compound  space group  functional  remark  result
WMoO5  #14  r²SCAN+rVV10  -  maximum magnetic moment on an individual atom 0.83 Bohr magnetons; saturation magnetisation μ_0M_s 0.00 T; absolute spin polarisation at the Fermi level 0.00 %; lowest energy among non-FM spin configurations, referenced to FM -49 meV per magnetic atom
Mo3CoP4  #166  r²SCAN+rVV10  -  maximum magnetic moment on an individual atom 1.93 Bohr magnetons; saturation magnetisation μ_0M_s 0.00 T; absolute spin polarisation at the Fermi level 0.00 %; lowest energy among non-FM spin configurations, referenced to FM -31 meV per magnetic atom
HfMnZn2  P21  DFT-r2SCAN  -  maximum magnetic moment on an individual atom 3.93 Bohr magnetons; saturation magnetisation μ_0M_s 0.52 T; absolute spin polarisation at the Fermi level 37 %; lowest energy among non-FM spin configurations, referenced to FM 20 meV per magnetic atom
Cr3ReO8  #164  DFT-r2SCAN  the magnetic order is undecided  maximum magnetic moment on an individual atom 2.16 Bohr magnetons; saturation magnetisation μ_0M_s 0.00 T; lowest energy among non-FM spin configurations, referenced to FM -33 meV per magnetic atom